We ran r2SCAN on an O atom (bonded to 1 Ga and 2 Zn at 1.84 to 1.97 Å) in amorphous InGaZnO4 of low density (5.53 g/cm³) (defect-free, quenched sample 5) (remark: such values missed their lab check; a learned potential made the glass) and found that its quadrupole coupling C_Q of ¹⁷O is 4.47 MHz and its field-gradient asymmetry η is 0.46.